{"compound": "MnGe2O6", "space_group": "C2/c", "method": "r2SCAN+U", "hole mass (along b) [m_e]": 4.7, "hole mass (at 5° from c) [m_e]": 5.4, "hole mass (at 5° from the normal to the bc plane) [m_e]": 10}
{"compound": "Sr4N2IBr", "space_group": "R-3m", "method": "r2SCAN+rVV10", "hole mass (in the ab plane) [m_e]": 8.9}
{"compound": "lithium sodium carbonate (NaLiCO3)", "space_group": "P-6", "method": "r²SCAN", "hole mass (in the ab plane) [m_e]": 8.5}
{"compound": "BiSc2IrO8", "space_group": "Cmmm", "method": "r²SCAN", "hole mass (along a) [m_e]": 1.7, "hole mass (along b) [m_e]": 4.1, "hole mass (along c) [m_e]": 35}